Computed values

Crystal & Functional & Remark & Static (relaxed-ion) inverse interfacial capacitance [m²/F] & ΔEOT in the static (relaxed-ion) limit [angstrom] \\
\hline
P-3m1 Mg(OH)2(0001) on Fm-3m TaC(100) & r2SCAN+rVV10 & an idealized interface; this method failed its lab check & -5.1 & -1.7 \\